We ran GGA-PBEsol on Cs2CuH4 in No. 139 and found that its density is 3.487 g/cm³, its mean distance to the nearest neighbour is 2.012 Å, its lattice constant a is 6.266 Å, its lattice constant c is 8.088 Å and its mean distance from the Cu site to its 4 nearest neighbours is 1.592 Å.